First-principles data

Compound; Space group; Method; Result
hexagonal YTa3N4; P63/mmc; r²SCAN; atomic volume 11 Å³ per atom
Cr2TaNbO8; P2; r²SCAN; atomic volume 12 Å³ per atom
tetragonal UZrIr6; P4/mmm; r²SCAN; ΔHf -0.8 eV per atom
hexagonal Mn3Fe; P63/mmc; PBE; "shear modulus μ 141 GPa; Young modulus 357 GPa"
BaMgSb; P4/nmm; r²SCAN+rVV10; "maximum magnetic moment on an individual atom 0.27 μB; volume magnetization μ0M 0.11 T; absolute DOS spin polarization at EF 65 %"
monoclinic KAgCrF6; P2/m; r²SCAN+U; atomic volume 16 Å³ per atom
monoclinic Co3Fe9O16; P2/m; r²SCAN+U; "maximum magnetic moment on an individual atom 3.96 μB; volume magnetization μ0M 0.51 T; absolute DOS spin polarization at EF 100 %; ferromagnetic stabilization energy relative to the lowest competing magnetic order -197 meV per magnetic atom"
Ce2AuN2Br; P4/nmm; r²SCAN; ΔHf -1.6 eV per atom
tetragonal MnInAlS4; I-4; r²SCAN; "crystal density 3.32 g/cc; E_compound − E_competing phases 23 meV per atom; cohesive energy of the solid 4.04 eV per atom"
orthorhombic InBr; Cmcm; PBE; net spin moment 0.0 Bohr magnetons per atom
orthorhombic LiMnPO4; Cmcm; PBE; net spin moment 0.0 Bohr magnetons per atom
hexagonal LiNiB; P6222; r²SCAN; atomic volume 10 Å³ per atom